The N–Al complex (NO–AlHf) in ordered Hf0.5Zr0.5O2 (Pc) (polar orthorhombic phase, Hf and Zr in alternate (001) planes, charge +3, spin 1/2, on the O site with 2 Hf and 1 Zr at a mean 2.11 Å, about C1 symmetry, nucleus: Al with 4 O at 1.79 to 1.89 Å, 1 N at 1.94 Å, 1 Hf at 2.91 Å and 1 Zr at 2.93 Å, part of the defect, 1.94 Å from the atom with the most spin) was studied in hybrid DFT (HSE06) (remark: the isotropic part lacks core polarization), where its principal ²⁷Al hyperfine coupling of smallest magnitude equals 27.2 MHz, its intermediate-magnitude principal component of A(²⁷Al) equals 27.8 MHz and its largest-magnitude principal component of A(²⁷Al) equals 43.0 MHz.